First-principles data

Within r2SCAN, europium dihydride in Pnma, orthorhombic is found to have an elastic constant C44 of 29.0 GPa, an elastic constant C55 of 32.6 GPa and an elastic constant C66 of 29.7 GPa.